crystal, symmetry, system, functional, remark, "equilibrium E_a for diffusion via vacancies, from the ground-state site [eV]"
Hf, P6₃/mmc, solute In atoms, optB86b-vdW on r2SCAN geometries, the same calculation in r2SCAN missed its lab check on differences between solutes, 3.15
Zr, P63/mmc, dissolved V, PBEsol on r2SCAN geometries, the same calculation in r2SCAN missed its lab check on differences between solutes, 2.82